Computed values

## francium sodium lutetium bromide (Fr₂NaLuBr₆) (space group #225)
r²SCAN+rVV10 shifted to the HSE06 gap results
direct optical absorption onset E_onset at 10 μm⁻¹: 5.84 eV
direct contribution to the absorption coefficient at 589 nm: 0.00 per μm
ideal solar cell efficiency for a 0.5 μm thick absorber with direct absorption only: 0.0 %

## intermetallic Ba₂Mg₅Ag₄ (space group #69)
r2SCAN meta-GGA results
hyperbolic bandwidth: 0.00 eV
mean imaginary dielectric constant ε₂ due to interband transitions at wavelengths of 800 to 2500 nm: 45

## ScPSe2S2 (space group P-1)
r²SCAN+rVV10 results
hole DOS effective mass: 2.2 m0
effective valence band density of states (300 K): 8.4e+19 per cm³
ΔE(VB1–VB2): 0.03 eV

## Ba₂B₁₂H₁₂ (space group #202)
r2SCAN meta-GGA results
D(EF): 0.40 per eV per atom